* Cd₃Pt₂Rb [P6/mmm, #191]: r2SCAN volume 24.7 Å³ per atom